Calculated properties

According to hybrid DFT (HSE06), a pair made of Zr-site Nb and an O monovacancy in monoclinic zirconium oxide (P21/c, no. 14) (charge -2, spin 1/2, on the O site with 4 Zr at a mean 2.21 Å, about C1 symmetry, nucleus: Zr with 7 O at 2.05 to 2.28 Å, 3.47 Å from the atom with the most spin) (remark: hardly checked against measurements for such a metal; the isotropic part lacks core polarization) has a Zr-91 spin-dipolar hyperfine constant A_dip (A∥ = A_iso + 2A_dip) of 0.50 MHz.